Calculations on a Zn atom (bonded to 3 O; to 4 O without the defect; 3.77 Å from the defect) at interstitial H (charge -1; as a hydroxyl; nearest metals Ga at 2.4 Å, Ga at 2.5 Å, Zn at 2.5 Å, Zn at 2.7 Å and In at 2.9 Å) in low-density amorphous InGaZnO4 (5.53 g/cm³) with DFT (r2SCAN) (remark: not checked against measurements; a learned potential made the glass; metals trap two of the electrons, and in HSE06 such forms are almost never as stable as charge +1; includes a lasting rearrangement of the glass; without the cell's charged background, about 0.2 eV higher per unit of positive charge; with the core hole its sign may differ) yield an initial-state Zn 1s binding-energy shift (relative to its element's mean in the defect-free film) of 0.94 eV and an initial-state Zn 1s binding-energy shift (relative to the same atom without the defect) of 0.43 eV.